Computed values

When a Zn atom (bonded to 4 O; 3.13 Å from the defect) at interstitial H (charge -1; as H on metal; nearest metals Zn at 1.7 Å, Zn at 1.8 Å, In at 2.1 Å, Zn at 3.1 Å and Zn at 3.7 Å) in amorphous In-Zn oxide (In:Zn = 1:2) is calculated with r²SCAN (remark: not checked against measurements; a learned potential made the glass; usually not the lowest form at this charge; without the cell's charged background, about 0.2 eV higher per unit of positive charge; with the core hole its sign may differ), the ΔE_B(Zn 1s, initial state) with respect to the pristine-film Zn average is 0.24 eV and the Zn 1s binding energy shift in the initial-state approximation, relative to the same atom without the defect is -0.22 eV.
When the gas-phase reaction Te(iPr)2 + HF → Te(iPr)F + C3H8 is calculated with CCSD(T)//PBE0-D3(BJ) (remark: not checked against measurements), the ΔrH(298 K) is 23.1 kJ mol⁻¹.
When HBr adsorbed on Si(100)-(2×1), with one H on each dimer atom (coverage 0.85 per nm², intact) is calculated with rev-vdW-DF2//r2SCAN+rVV10 (remark: not checked against measurements), the adsorption energy (negative if bound) is -0.17 eV.
We ran optB88-vdW//rev-vdW-DF2 on CH₂NCH* on Si-terminated NiSi₂(111) (remark: the same calculation in rev-vdW-DF2 missed its lab check; the surface itself rearranges) and found that its formation energy taking CH₄(g), NH₃(g) and H₂(g) as reference states is 2.84 eV.
When HCl-mediated Ti–O bond scission in the TiO₂ model cluster Ti(OH)₂F-OTi(OH)₃ in water (via initial addition of the incoming ligand to the metal, 1 M etchant as a preformed complex, 3 added explicit waters) is calculated with LC-ωPBE-D3(BJ)/SMD//B3LYP-D4 (remark: this method missed its lab check; the metal has fewer neighbors than in many solids, so may react far more easily than its film; the metal may hold too few waters; ωB97M-V's barriers on metals are below measured ones; forms with a further bridge, which can be much lower, were left out), the Δ‡G at 25 °C (greatest increase from the reactants or any preceding local minimum) is 29.0 kJ mol⁻¹ and the log10 of the pseudo-first-order Eyring rate constant per bond in s⁻¹ at 25 °C and 1 mol/L preassociated etchant is 7.7.
We ran LDA on wurtzite AlN doped with 8.33% In on the cation sites ((0001) film, ε_xx = ε_yy = -3%, single SQS cell (Al₄₄In₄N₄₈)) (remark: the same calculation in r2SCAN+rVV10 missed its lab check) and found that its ε_∞,⊥ is 4.58 and its out-of-plane optical dielectric constant (parallel to c) is 4.89.
We ran ωB97X-D3(BJ) on the gas-phase reaction Zr(N(CH3)2)4 + HOSiH2OSiH2OH → Zr(OSiH2OSiH2OH)(N(CH3)2)3 + HN(CH3)2 (second reactant: a molecular model of a pair of neighbouring silanols; surface modeled: silica) (remark: a species has a lower, rearranged form) and found that its r_Zr–O (new bond in product 1) is 1.99 Å, its Mayer bond order of the first product's new zirconium–oxygen bond is 0.79, its r_H–O (new bond in product 1) is 0.98 Å, its Mayer bond order of the first product's new hydrogen–oxygen bond is 0.86 and its Hirshfeld charge q(Zr) in the first product is 0.72 e.
When Sn on Ga's site next to a vacancy of Ga in zinc-blende GaAs (F-43m) (in the lowest form on its migration path) is calculated with HSE06 (remark: a rival form or path lies close; the same calculation in r2SCAN missed its lab check), the algebraically smallest eigenvalue of P_ij, the elastic dipole tensor, in the -2 charge state with E_F at the valence-band edge (positive if the crystal expands) is -3.3 eV, the middle eigenvalue of the elastic dipole tensor, charge state -2, E_F at the valence band maximum (positive for lattice expansion) is -2.6 eV and the largest eigenvalue of the defect force-dipole tensor at charge -2, with the Fermi level at the valence band edge (positive when the defect expands the lattice) is -2.1 eV.
When an In atom (bonded to 5 O at 2.05 to 2.15 Å) in amorphous indium gallium zinc oxide with an atomic ratio of In:Ga:Zn = 2:1:1 (quenched sample no. 5, free of defects) is calculated with r2SCAN with semicore states (remark: such values missed their lab check, which had only other elements; a learned potential made the glass), the ¹¹⁵In quadrupole coupling C_Q (eQV_zz/h) is 187 MHz.
We ran harmonic transition-state theory on rev-vdW-DF2 on the elementary step TiBr₄* + AlH₂* → AlH₂Br* + TiBr₃* on the Al-terminated (110) surface of γ-TiAl (remark: this method missed its lab check on barriers; a bond is so stretched that an adsorbate may be little more than its pieces) and found that its log10 of the reverse reaction rate per site in s⁻¹ at unit coverages and 300 °C is 8.8.
When dissociative electron attachment to gas-phase WSCl yielding WCl⁻ + S is calculated with ωB97M-V//ωB97X-D3(BJ) (remark: not checked against measurements), the thermochemical threshold E_th(0 K) is 3.77 eV.
When an In atom (bonded to 6 O at 2.04 to 2.56 Å) in a-InGaZnO₄ obtained at a quenching rate of 270 K ps⁻¹ (quenched sample no. 2, free of defects) is calculated with LAK on r2SCAN geometries (remark: such values missed their lab check, which had only other elements; a learned potential made the glass), the ¹¹⁵In quadrupole coupling C_Q (eQV_zz/h) is -337 MHz.
We ran ωB97X-D3(BJ) on gaseous RuOF4 and found that its dipole moment μ is 2.36 D.
When the isolated neutral Hg–Pb diatomic system (lowest state found, E(AB) − E(A) − E(B)) is calculated with scalar-relativistic LDA (remark: not checked against measurements; lacks spin-orbit coupling, which matters here), the pair potential V(r) at r = 2 Å is 4.322 eV, the pair potential V(r) at r = 2.2 Å is 0.978 eV, the pair potential V(r) at r = 2.4 Å is -0.350 eV, the pair potential V(r) at r = 2.6 Å is -0.791 eV and the pair potential V(r) at r = 2.8 Å is -0.849 eV.
We ran ωB97M-V//r2SCAN+rVV10 on the etch reaction LaF3(s) + 2 THF(g) → LaF3(THF)2(g) of LaF₃ in its bulk form (P-3c1) (remark: only r2SCAN+rVV10 has a lab check's verdict) and found that its overall reaction energy per atom removed is 2.76 eV.
When orthorhombic ZrNiSi (Pnma) (r2SCAN-relaxed structure, b < a < c) is calculated with r²SCAN, the G/A (ballistic) across (111) is 0.0875 ×10¹⁵ S/m².